Calculations on a F substitutional on Se (F<sub>Se</sub>) in BiIn<sub>2</sub>Se<sub>4</sub> (P4/nnc) with HSE06 hybrid DFT yield a (+/-) defect level above the top of the valence band of 1.57 eV and a (+/-) defect level below the bottom of the conduction band of 0.72 eV.